Simulation summary

Formula, Space group, System, Functional, Result
CaNi, Cmcm, "(010) facet, slab: large", r²SCAN, N adsorption energy (r2SCAN) -0.81 eV; O adsorption energy (r2SCAN) -1.31 eV; r2SCAN-calculated ΔΔE_ads(N − O) 0.50 eV
F₄LiSb, P2₁/c, -, G₀W₀@r2SCAN (with r2SCAN's spin-orbit coupling added), theoretical minimum direct band gap (G0W0+SOC) 8.46 eV; theoretical G0W0+SOC direct–fundamental gap difference 0.00 eV
La₄NiO₈, Cmmm, -, r2SCAN+U+rVV10, total magnetic moment per atom 0.00 μB/atom
Cu₄O₃₂ScW₈Y₃, C2, -, HSE, volume 12.2 Å3/atom